DFT results

With rSCAN, we obtain for the (11-20) facet of InAlSb2 (P3m1) (8.9 Å thick layer) (remark: doubtful: it includes the strain energy of another functional's geometry) a surface energy γ of 0.44 J m-2.

Calculations on the (110) facet of AlCu (P4/mmm) (6.0 Å thick layer) with RPBE+D3 yield a workfunction of 4.39 eV.

In the lab, AlN (P63mc) shows a band gap of 6.0 eV (hexagonal). With PBE+rVV10L, we obtain for AlN a calculated band gap of 3.94 eV.

With optB88-vdW, we obtain for a neutral vacancy on the sodium sublattice (VNa) in Na2CaOF2 (P4/mmm) (24-atom supercell, referenced to the pure elements) a formation energy E_f of 3.36 eV.

In experiments on GaN (P63mc), the ionisation energy is 7.5 eV (p-type; sum of electron affinity and band gap). Calculations on the (10-10) facet of GaN (13.8 Å thick layer) with DFT (PBE) yield a VBM depth below vacuum of 5.72 eV.

Calculations on bromine at the chlorine position (BrCl) in Sr2CrO4Cl (Pbcm) (site fraction 1/4) with DFT (PBEsol) yield a lattice parameter a of 6.459 Å, a lattice parameter b of 7.440 Å, a c lattice constant of 11.35 Å, an average distance from the dopant site to its 18 nearest neighbors of 3.471 Å and a relative change in volume per atom of 0.048 %.

Calculations on the (110) facet of GeSiO4 (C222_1) (10.0 Å thick layer) with HSE06@PBE yield a calculated Eg^dir of 5.766 eV.

With PBE+D3(BJ), we obtain for a free-standing 2D crystal of 4H-CdI2 (thickness of 3 layers) a VBM depth below vacuum of 6.23 eV.

Calculations on bismuth at the lead position (BiPb) (next to 6 Mg and 6 Pb) in MgPb2 (P-6m2) (site fraction 1/16) with PET-OMAD-S (machine-learned potential) yield a substitution energy of -0.07 eV.

As measured, the (110) surface of GaAs (F-43m) has a surface energy of 0.76 J/m² ((110) face, fracture surface energy). Calculations on the (110) facet of GaAs (4.0 Å thick layer) with PBE+SOC (remark: doubtful: it includes the strain energy of another functional's geometry) yield a surface energy γ of 0.46 J m-2.

Calculations on LaNiSi (I4_1md) with PW91 yield a density of states within about 0.2 eV of the Fermi energy of 0.784 states/eV per atom.

Calculations on a sheet of MoO3 with DFT (PBEsol) yield a VBM depth below vacuum of 8.49 eV.

Calculations on the (100) facet of Mg2SnO4 (Pbam) (7.8 Å thick layer) with SevenNet-0 (machine-learned potential) yield a surface energy γ of 1.41 J m-2.

With vdW-DF-C09, we obtain for a free-standing 2D crystal of BaZrTe6 (Amm2) (thickness of 2 layers) a density of states within about 0.2 eV of the Fermi energy of 0.377 states/eV per atom.

Calculations on the (001) facet of pyrite-type CdS2 (15.7 Å thick layer) with DFT (PBE) yield a VBM depth below vacuum of 4.92 eV.

Calculations on a neutral vacancy on the molybdenum sublattice (VMo) in WMoS2Se2 (P3m1) (24-atom supercell, referenced to the pure elements) with DFT (PBE) (remark: doubtful: it includes the strain energy of another functional's geometry) yield a formation energy E_f of 5.53 eV.